DFT results

When Zr3HfSi4Se4 (I4mm) is calculated with SCAN (remark: doubtful: it includes the strain energy of another functional's geometry), the heat of formation is -1.1 eV/atom.
When IrCu (Cmmm) is calculated with PET-OMat-S (machine-learned potential), the heat of formation is 0.2 eV/atom.
When W2MoN3 (I4/mmm) is calculated with DFT-r2SCAN, the heat of formation is -0.1 eV/atom.
We ran DFT-PBEsol on InGaAsSb (Pmm2) and found that its heat of formation is -0.1 eV/atom.
We ran DFT (LDA) on Pt6FeMn (P4/mmm) and found that its heat of formation is -0.2 eV/atom.
When HfZrSr2O6 (P4mm) is calculated with SevenNet-l3i5 (machine-learned potential), the heat of formation is -3.3 eV/atom.
When Ni6PtFe (Cmcm) is calculated with PET-OMat-S (machine-learned potential), the heat of formation is -0.1 eV/atom.
We ran DFT-PBEsol on KYCdN2 (P-4m2) and found that its heat of formation is -0.4 eV/atom.
When Pb3Ge7C2 (Cm) is calculated with DFT-PBE, the heat of formation is 0.5 eV/atom.
When Ni3PtSi4 (R3) is calculated with DFT-r2SCAN (remark: doubtful: it includes the strain energy of another functional's geometry), the heat of formation is -0.3 eV/atom.
We ran rev-vdW-DF2 on Sc3InN4 (C2/m) and found that its heat of formation is -1.6 eV/atom.
We ran DFT-PBEsol on HTaO3 (R-3c) and found that its heat of formation is -2.1 eV/atom.
We ran PBE+U on CoBaC2O6 (C2/m) and found that its heat of formation is -2.2 eV/atom.
We ran DFT-PBE on MoMnGe2 (P21) and found that its heat of formation is -0.1 eV/atom.
We ran DFT-PBE on MoMgCd2O6 (I4/m) and found that its heat of formation is -1.7 eV/atom.
When PbHgSSe (P3m1) is calculated with rev-vdW-DF2, the heat of formation is -0.2 eV/atom.
We ran DFT-PBEsol on Ca3PCl3 perovskite and found that its heat of formation is -2.1 eV/atom.
When MoAsBr (P-6m2) is calculated with rSCAN (remark: doubtful: it includes the strain energy of another functional's geometry), the heat of formation is 0.0 eV/atom.
When ZrHfO4 (Pmmn) is calculated with DFT (LDA) (remark: doubtful: it includes the strain energy of another functional's geometry), the heat of formation is -3.9 eV/atom.
When Zn8FeMgO10 (P1) is calculated with PBE+U, the heat of formation is -1.9 eV/atom.
When AlZn (Pm-3m) is calculated with PET-OMat-S (machine-learned potential), the heat of formation is 0.1 eV/atom.
When NaLaHf2O6 (P4/mmm) is calculated with SevenNet-l3i5 (machine-learned potential), the heat of formation is -3.3 eV/atom.
When Ga4PAs3 (I-42m) is calculated with DFT-PBE, the heat of formation is -0.4 eV/atom.
When spinel Ga2CuO4 is calculated with WC (remark: doubtful: it includes the strain energy of another functional's geometry), the heat of formation is -1.5 eV/atom. As measured, it has a formation enthalpy of -1228 kJ/mol (298 K).